Computed values

GGA-PBE run on Hf2VO6 (space group P-3m1) finished: density of states within about 0.2 eV of the Fermi energy = 0.325 states/eV per atom, spin polarization around the Fermi energy = 100 %, maximum site-projected spin moment = 1.061 Bohr magnetons
GGA-PBE run on TaRuRhCo (space group Pmmm), at p = 7.5 GPa finished: density of states within about 0.2 eV of the Fermi energy = 0.911 states/eV per atom, average Fermi velocity = 3.833 10⁵ m/s
GGA-PBE run on Pd2Ni2GeSi3 (space group Pm) finished: heat of formation = -0.45 eV/atom
GGA-PBEsol run on VNbO4 (space group P-421m), spins alternating (100) planes finished: calculated band gap = 0.00 eV
PET-MAD-S 1.6 (machine-learned potential) run on Ga5AlSb6 (space group C222) finished: polycrystalline shear modulus in the Voigt-Reuss-Hill approximation = 27.72 GPa, aggregate Young's modulus Y (VRH) = 69.97 GPa
GGA-PBEsol run on Sb3GaP4 (space group Cm) finished: density = 5.450 g/cm3, average distance from each atom to its closest neighbor = 2.539 Å, unit cell dimension b = 3.876 Å, c-axis length = 6.732 Å, ∠(a, c) of the conventional cell = 104.1 deg, mean distance d_avg of the 4 nearest atoms from the Sb site = 2.690 Å
rev-vdW-DF2 run on WMoS4, 2D sheet, biaxial strain ε∥ = +1.5% finished: strain energy = 7.042 meV per atom, mean in-plane 2D stress (positive = tensile) = 2.503 N/m
DFT-LDA run on InGaPSb (space group P3m1) finished: volume = 26.7 A^3/atom
PET-OMat-S (machine-learned potential) run on Nb2CN (space group P-3m1), -1% biaxial strain parallel to (0001) (remark: without LO-TO splitting) finished: highest-frequency Γ mode without LO–TO splitting = 694 1/cm
GGA-PBE run on ZrNb4CrN6 (space group P3m1) (remark: doubtful: it includes the strain energy of another functional's geometry) finished: heat of formation = -1.04 eV/atom
DFT-LDA run on SbGaSe2Te (space group Pm), uniaxial strain ε = +3% along [100] finished: calculated band gap = 0.00 eV
PBE+D3(BJ) run on In4Te2SeS (space group Cm) finished: orientationally averaged effective hole mass (harmonic average) = 0.131 mₑ, polycrystalline shear modulus in the Voigt-Reuss-Hill approximation = 13.20 GPa, aggregate Young's modulus Y (VRH) = 33.65 GPa, Poisson's ratio (Hill) = 0.274
r2SCAN meta-GGA run on NaBiZr2O6 (space group R3) finished: unit-cell parameter a = 5.731 Å, c-axis length = 14.41 Å, density = 6.205 g/cm3, average distance from each atom to its closest neighbor = 2.116 Å, shortest bond length from Zr to its first coordination sphere = 2.026 Å, distance from zirconium to the furthest atom in its first coordination sphere = 2.210 Å
r2SCAN meta-GGA run on Ga4TeSeS2, 2D sheet finished: unit-cell parameter a = 3.768 Å, unit cell dimension b = 6.502 Å, average distance from each atom to its closest neighbor = 2.430 Å, height difference Δz between the highest and lowest atoms = 4.851 Å, shortest bond length from Ga to its first coordination sphere = 2.384 Å, distance from gallium to the furthest atom in its first coordination sphere = 2.616 Å
SevenNet-l3i5 (machine-learned potential) run on Na4MnN2S (space group P4/mmm), at p = 1.5 GPa finished: volume = 15.0 A^3/atom
PBE+D3(BJ) run on W2V2S7Se (space group Pm) finished: mean distance d_avg of the 6 nearest atoms from the V site = 2.363 Å
PET-OMat-S (machine-learned potential) run on HfMoO4 (space group P21) finished: incompressibility = 215 GPa
r2SCAN meta-GGA run on In2GaAl2Sb5 (space group Cm), -1.5% biaxial strain parallel to (001) finished: volume = 31.0 A^3/atom
r2SCAN meta-GGA run on ScGaAl2N4 (space group Pm) finished: calculated minimum direct band gap = 3.809 eV
GGA-PBE run on Lu2CoAl8 (space group P4/mmm), +1.5% shear strain between [100] and [001] finished: density of states within about 0.4 eV of the Fermi energy = 0.316 states/eV per atom
MACE-MPA-0 (machine-learned potential) run on Ti3Nb2C2N3 (space group Imm2) finished: lowest Γ-point phonon frequency excluding acoustic modes (imaginary reported as negative) = 113.2 1/cm
GGA-PBEsol run on Mn2Sb2O5 (space group P-3m1) finished: total magnetic moment per atom = 1.11 μ_B/atom
r2SCAN+rVV10 run on YCuF2Cl2 (space group P4mm) finished: volume = 16.9 A^3/atom
PBE+D3(BJ) run on BiNbC2 (space group P3m1) finished: calculated band gap = 0.00 eV
GGA-PBEsol run on LuAlO3 (LuAP) (space group P63/mmc) finished: lowest Γ-point phonon frequency excluding acoustic modes (imaginary reported as negative) = 79.62 1/cm
PBE+D3(BJ) run on Hf3TiTe8 (space group P2/m) finished: shortest bond length from Ti to its first coordination sphere = 2.782 Å, distance from titanium to the furthest atom in its first coordination sphere = 2.789 Å
GGA-PBEsol run on Sn3C2Ge (space group I-4m2) finished: heat of formation = 0.71 eV/atom
GGA-PBE run on As4S3Se3, sheet, +2% biaxial strain in its plane (remark: doubtful) finished: electron affinity χ = 4.62 eV
vdW-DF-cx run on BiRuO3 (space group R3c), -3.6% biaxial strain in the (0001) plane, other dimensions held finished: density of states within about 0.2 eV of the Fermi energy = 0.603 states/eV per atom
PBEsol+D3(BJ) run on Ca3BiPO8 (space group R3m) finished: calculated minimum direct band gap = 1.513 eV
WC run on Li2Pt (space group P6/mmm), on the lattice of Li2Zn finished: calculated band gap = 0.00 eV
PET-OMat-S (machine-learned potential) run on niobium iron antimonide half-Heusler, uniaxial strain ε = +3% along [001] finished: strain energy = 12.74 meV per atom, uniaxial stress σ (positive in tension) = 7.670 GPa